With TPSS, we obtain for the Ta-Pt compound Ta$_{4}$Pt$_{3}$ (P6/mmm, no. 191) a formation energy of -0.46 eV/atom.
Calculations on beryllium mercury zinc sulfide (Be$_{2}$Hg$_{2}$ZnS$_{5}$) (I-4m2, no. 119) with DFT-PBEsol yield a formation energy of -0.62 eV/atom.